Calculated properties

Compound, Symmetry, System, Method, Remark, Result
Zr2TiHfS6Se2, Cm, -, r2SCAN+D3(BJ), doubtful, electron band mass 0.65 m0
ScAg3As2O8, C2/m, +3% uniaxial strain along [010], r2SCAN+D3(BJ)-ATM+SOC, -, E(ε) − E(0) 4.500 meV per atom; longitudinal stress in uniaxial tension (+) or compression (−) 3.633 GPa